We ran DFT-r2SCAN on In$_{2}$PdBaGe (space group I4mm) and found that its net magnetic moment is 0.00 μB per atom.

When V$_{2}$LiN$_{3}$ (space group Cmcm) is calculated with DFT-PBEsol, the net magnetic moment is 0.00 μB per atom.